Calculated properties

When tetragonal ScMnFeB$_2$ in I$\bar{4}$m2 is calculated with PBEsol, the formation energy per atom is -0.57 eV/atom.

When rhombohedral rubidium calcium trichloride in R3c is calculated with HSE06, the computed direct gap E$_g$,dir is 6.585 eV.

We ran r²SCAN on a neutral Pt antisite on the Bi site (Pt$_{\mathrm{Bi}}$) in hexagonal BaPtBi in P$\bar{6}$m2 (24-site supercell) and found that its average displacement of first-nearest-neighbor atoms away from the defect site is -0.123 angstrom and its largest displacement of a host atom is 0.128 angstrom.

We ran r2SCAN+SOC on the orthorhombic Ag$_5$Cu$_4$(010) surface in Fmm2 (t$_{film}$ = 17.6 Å) and found that its computed E$_g$ is 0.00 eV.

When tetragonal WTi$_3$C$_4$ in I4/mmm is calculated with HSE06, the electronic DOS in a window of about ±0.2 eV centered on the Fermi energy is 0.223 states/eV per atom.

We ran PBEsol on a neutral Po interstitial in NiPo in P63/mmc (32-atom cell) and found that its electronic DOS in a window of about ±0.4 eV centered on the Fermi energy is 0.644 states/eV per atom.

When triclinic Ni$_2$PdSn$_4$ in P1 is calculated with HSE06, the electronic DOS in a window of about ±0.4 eV centered on the Fermi energy is 0.325 states/eV per atom.

When rhombohedral Ru$_2$Co$_2$NiAl$_5$ in R$\bar{3}$m is calculated with r²SCAN, the lowest zone-centre optic mode frequency (negative when imaginary) is 132.0 cm-1.

We ran rSCAN on the fcc aluminium(001) surface (t$_{film}$ = 10.0 Å) and found that its computed E$_g$ is 0.00 eV. In experiments on bulk Al (Fm-3m), the band gap is 0 eV (a metal, no gap).

When SnGe3Pb3C3 in R3m is calculated with HSE06, the electronic DOS in a window of about ±0.4 eV centered on the Fermi energy is 0.372 states/eV per atom.

We ran BEEF-vdW on tetragonal Cu$_2$MnSiS$_4$ in I$\bar{4}$2m and found that its formation energy per atom is -0.59 eV/atom.

We ran r²SCAN on a K-on-Ba substitution (K$_{\mathrm{Ba}}$) in cubic BaCuAs in P2$_1$3 (1 of 16 replaced) and found that its lattice parameter a is 6.696 angstrom, its ⟨d⟩ from the doped site to its 20 NNs is 3.751 angstrom and its volumetric strain based on volume per atom is -0.249 %.